First-principles data

crystal & symmetry & functional & total magnetic moment per atom [μB per atom] \\
\hline
intermetallic CeCd & #123 & r²SCAN & 0.0 \\
Na3Eu3AlP4 & P63mc & r²SCAN & 1.9 \\
intermetallic Fe₄RhPt & #65 & r²SCAN & 2.3 \\
intermetallic Y₂Co₁₄Ga₃ & #160 & r²SCAN & 1.2 \\
barium tin arsenide (Ba₅Sn₂As) & #140 & r²SCAN & 0.1 \\
silver copper osmium chloride (AgCuOsCl₆) & #163 & r²SCAN & 0.0 \\
rubidium manganese vanadium iodide (RbMnVI₆) & #5 & r²SCAN+U+rVV10 & 0.8 \\
RbSr2IrO5 & Immm & r²SCAN & 0.0 \\
Mn4NiIrAl2 & P-4m2 & r²SCAN & 0.2 \\
cesium lithium cerium bromide (CsLiCeBr₅) & #15 & r²SCAN+U & 0.0 \\
intermetallic Ni₂Pd₃Cu₃ & #71 & r²SCAN & 0.2 \\
intermetallic Ca₂Rh₃Bi₄ & #69 & r²SCAN & 0.1 \\
titanium iron phosphide (TiFe₂P₂) & #164 & r²SCAN & 0.0 \\
intermetallic Hf₂VAl₃ & #194 & r²SCAN & 0.3 \\
At3 Cs1 V1 & #194 & r²SCAN+rVV10 & 0.0 \\
lithium manganese vanadium selenide (Li₃MnV₂Se₆) & #12 & r²SCAN & 0.7 \\
lanthanum gold germanide (La₂AuGe₂) & #12 & r²SCAN & 0.0 \\
Na4FeO3 & Cc & r²SCAN+U & 0.0 \\
intermetallic LaCoGa₃ & #107 & r²SCAN & 0.0 \\
Sc2Co & I4/mcm & r²SCAN & 0.0 \\
Mg1 O6 Ru1 Te1 & #102 & r²SCAN & 0.0 \\
sodium gallium neptunium oxide (NaGaNpO₅) & #15 & r²SCAN+U & 0.0 \\
scandium uranium selenide (ScUSe₃) & #63 & r²SCAN & 0.0 \\
intermetallic Ba₆In₂Sn & #71 & r²SCAN & 0.1 \\